monoclinic Ag2 F8 Na1 V1 (Pm) was studied in r2SCAN+rVV10, where its first-neighbor distance r(V–F) equals 1.78 angstrom, its first-neighbor distance r(Na–F) equals 2.23 angstrom and its first-neighbor distance r(Ag–F) equals 2.25 angstrom.

Within r2SCAN with HSE06 band edges, a titanium-on-hafnium antisite defect (Ti_{Hf}) in tetragonal Hf3 O8 Ti1 (I4̄2m) (4d site at (0, 0.5, 0.25)) (remark: further charges may be stable) is found to have a (3+/2+) triple donor level above the valence band of 0.78 eV, a (3+/2+) triple donor level below the conduction band of 4.38 eV, a (2+/0) transition level above the valence band of 0.84 eV, a (2+/0) transition level below the conduction band of 4.32 eV, an acceptor ionization energy (0/-) of 4.23 eV and a (0/-) acceptor level below the conduction band of 0.93 eV.

Within r2SCAN, Zr5AuIn4 (P4/mmm) is found to have a zz component of the Au electric-field-gradient tensor in its principal axis system of -18.4 ×10²¹ V/m², a quadrupole asymmetry parameter for gold of 0.00, a magnitude of the Au quadrupole coupling constant of 244 MHz and a highest-frequency Au NQR line of 122 MHz.

Within r2SCAN with HSE06 band edges, a germanium vacancy (V_{Ge}) in tetragonal Al2 Ge1 Se1 (I4̄2d) (remark: further charges may be stable) is found to have a ZPL position for hole capture by a center of charge -1 of 1.08 eV.

Within r2SCAN + spin-orbit coupling, rhombohedral Co1 Ni2 Sc4 Zn1 (R3̄m) is found to have a magnetic anisotropy constant K of 0.027 MJ/m³ and a magnetocrystalline energy of 0.022 meV per magnetic atom.

orthorhombic Ba5 Bi2 P1 (Pnma) was studied in r2SCAN+rVV10, where its net magnetization equals 0.0 Bohr magnetons per atom.

a-Co–Ni–Nb–Si (50 at.% Co, 22 at.% Ni, 14 at.% Nb and 14 at.% Si) was studied in r2SCAN (remark: a learned potential made the glass; the density missed its lab check), where its mean coordination by solid-angle shells equals 12.335 and its mean bond length by solid-angle shells equals 2.566 Å.

tetragonal Al2 Ir1 O6 (P4₂/mnm) was studied in r2SCAN, where its magnitude of the Ir quadrupole coupling constant equals 795 MHz and its highest-frequency Ir NQR line equals 435 MHz.

Within r2SCAN+rVV10 with HSE06 band edges, the monoclinic Nb₂Se₃(101̄)/orthorhombic Bi₂S₃(100) interface (remark: this method failed a lab check: a barrier's change between two metals on one substrate) is found to have a Schottky barrier height for electrons of -0.04 eV.

A manganese dopant on a cadmium site (Mn_{Cd}) in tetragonal Cd1 Hg3 S4 (I4̄2m) (in the growth limit that most favours this defect) was studied in r2SCAN+rVV10 with HSE06 band edges, where its ΔEf(q = +3) with the Fermi energy at the VBM equals 0.26 eV, its ΔEf(q = +2) with the Fermi energy at the VBM equals -0.03 eV, its ΔEf(q = +1) with the Fermi energy at the VBM equals -0.08 eV and its ΔEf(q = 0) with the Fermi energy at the VBM equals 0.03 eV.

orthorhombic Cu1 Ir1 Mg1 (Imma) was studied in r2SCAN, where its zz component of the Ir electric-field-gradient tensor in its principal axis system equals -26.6 ×10²¹ V/m² and its quadrupole asymmetry parameter for iridium equals 0.11.

A tantalum-on-niobium antisite defect (Ta_{Nb}) in rhombohedral Li4 Nb1 O12 Ta3 (R3) (in the growth limit that most favours this defect) was studied in r2SCAN with HSE06 band edges, where its ΔEf(q = 0) with the Fermi energy at the VBM equals -0.05 eV.

Within r2SCAN with HSE06 band edges, an interstitial hydrogen atom (Hᵢ) in tetragonal Ba3 In2 O6 (I4/mmm) (in the growth limit that most favours this defect) is found to have a formation energy ΔEf with the Fermi level at the center of the bandgap of -0.03 eV.

monoclinic La1 Na3 Np2 Te6 (C2/m) was studied in r2SCAN+rVV10, where its Bader volume averaged over Na sites equals 10.2 Å3, its Bader volume averaged over La sites equals 23.4 Å3, its Bader volume averaged over Np sites equals 23.9 Å3 and its Bader volume averaged over Te sites equals 49.4 Å3.

monoclinic Cr3 Mn3 O8 (C2/m) was studied in r2SCAN, where its paramagnetic Curie–Weiss temperature equals -232 K.

Within r2SCAN, monoclinic O6 P2 Rb2 Sr1 (C2/m) (at 300 kelvin) is found to have a lattice thermal conductivity of 1.6 W m⁻¹ K⁻¹, an isotopically pure κph of 1.6 W m⁻¹ K⁻¹, a κL at 100 nm grain size of 1.4 W m⁻¹ K⁻¹, a phonon thermal diffusivity of 0.88 mm²/s and an anharmonic phonon line width in % of frequency (heat-capacity-weighted average) of 2.9.

Within r2SCAN, hexagonal C3 Ir1 N3 Ra3 (P6₃/m) is found to have a zz component of the Ir electric-field-gradient tensor in its principal axis system of 32.8 ×10²¹ V/m², a quadrupole asymmetry parameter for iridium of 0.00, a magnitude of the Ir quadrupole coupling constant of 648 MHz and a highest-frequency Ir NQR line of 324 MHz.

the B-ended CuAl2-structured Ta₂B(001)/TiN(001) interface was studied in r2SCAN+rVV10, where its Young's contact angle equals 37 deg.

tetragonal Al4 Mn3 Ni1 (P4/mmm) was studied in r2SCAN + spin-orbit coupling, where its magnetic anisotropy constant K equals 0.21 MJ/m³, its magnetocrystalline energy equals 0.045 meV per magnetic atom, its magnetocrystalline anisotropy field μ₀H_A equals 1.6 T, its dimensionless magnetic hardness (κ) equals 1.56 and its upper limit of the energy product equals 21 kJ/m³.

Within r2SCAN+U+rVV10, triclinic Cl14 Co3 Rb6 (P1) is found to have a formation energy relative to the convex hull of 57 meV per atom and a density ρ of 2.86 g/cc.

EuPtIn (Pnma) was studied in r2SCAN, where its zz component of the Pt electric-field-gradient tensor in its principal axis system equals 22.8 ×10²¹ V/m² and its quadrupole asymmetry parameter for platinum equals 0.37.

cubic CsPbF₃(100) deposited on tetragonal CaHBr(001) was studied in r2SCAN+rVV10 with HSE06 band edges (remark: this method missed its lab check), where its conduction band offset of CsPbF₃ with respect to CaHBr equals 0.73 eV.

Within r2SCAN+rVV10 with HSE06 band edges, a phosphorus dopant on a tungsten site (P_{W}) in 2H-tungsten(IV) sulfide (P6₃/mmc) (in the growth limit that most favours this defect) (remark: further charges may be stable) is found to have a ΔEf(q = 0) with the Fermi energy at the VBM of 3.27 eV, a ΔEf(q = -1) with the Fermi energy at the VBM of 3.62 eV, a ΔEf(q = -2) with the Fermi energy at the VBM of 5.20 eV and a ΔEf(q = -3) with the Fermi energy at the VBM of 7.29 eV.

Within r2SCAN, tetragonal Co2 Mo1 Ni1 (I4/mmm) is found to have an elastic constant C11 of 411 GPa, an elastic constant C12 of 68.8 GPa, an elastic constant C13 of 193 GPa, an elastic constant C33 of 265 GPa, an elastic constant C44 of 157 GPa and an elastic constant C66 of 22.2 GPa.